compound	space group	functional	result
In4TlI5	Immm	DFT (r2SCAN)	cell volume per atom 43 Å3/atom
Ga3AgBa	Fmm2	r2SCAN+D4	cell volume per atom 23 Å3/atom
NbTa2N3	P-62c	DFT-PBEsol	density of states within about 0.4 eV of the Fermi energy 0.137 states/eV per atom; shear modulus (VRH average) 191.8 GPa; isotropic Young's modulus in the Voigt–Reuss–Hill (VRH) scheme 479.4 GPa; highest Γ-point phonon frequency of the simulation cell 686.4 1/cm; ΔH_mix relative to TaN (P-62m) and NbN (P-62m) 0.095 meV per atom; Poisson's ratio (Hill) 0.250
Ta2ZrC	Cmmm	r2SCAN+SOC	E_form -0.5 eV atom⁻¹
RhMnTe	F-43m	DFT-PBEsol	lowest optical phonon frequency at Γ (imaginary shown as negative) 169.1 1/cm
Cu2ScMg	P4/mmm	PET-OMat-S (machine-learned potential)	bulk elastic modulus 72 GPa
Cu3RhPt2	P4/mmm	r2SCAN+D3(BJ)	magnetic moment per atom 0.2 Bohr magnetons per atom
LuCuGe	P63mc	DFT (r2SCAN)	cell volume per atom 18 Å3/atom
SrCaHgF6	Imm2	DFT (r2SCAN)	lowest optical phonon frequency at Γ (imaginary shown as negative) 83.56 1/cm; average high-frequency dielectric constant 2.510; directionally averaged long-wavelength refractive index 1.584
Ba2CaSnTe4	P2/m	ωB97X	theoretical minimum direct energy gap 6.291 eV
Ti2CaSrF10	C2	SevenNet-0+D3(BJ) (machine-learned potential)	cell volume per atom 16 Å3/atom
SiGeO4	Pnc2	DFT-PBEsol	average high-frequency dielectric constant 4.014; directionally averaged long-wavelength refractive index 2.003